Calculated properties

Pt12Rh2Ir (I4/m); DFT-r2SCAN; 589 nm reflectivity: 78.20 %; real refractive index (589 nm): 2.109; absorption index k at 589 nm: 5.389; real refractive index (193 nm): 1.108; absorption index k at 193 nm: 1.350